First-principles data

## C₁₁H₁₆N₄O (P1̄)
r2SCAN+rVV10 results
energy above hull: 183 meV/atom
cohesive energy: 4.63 eV/atom
density: 1.42 g/cm³

## NpRb₄O₅ (I4)
r2SCAN shifted to the HSE06 gap results
refractive index at 589 nm (across c): 1.81
refractive index at 589 nm (along c): 1.72

## TbCmV₂O₈ (I4̄m2)
r2SCAN results
electron mass (in the ab plane): 1.2 m_e
electron mass (along c): 0.94 m_e

## Gd(BF4)3 (P63/m)
r2SCAN shifted to the HSE06 gap results
onset of direct absorption at 1 per μm: 9.00 eV
theoretical onset above band gap: 0.06 eV
onset of direct absorption at 10 per μm: 12.12 eV
direct absorption at 589 nm: 0.00 per μm
efficiency of an ideal solar cell 0.5 μm thick by direct absorption: 0.0 %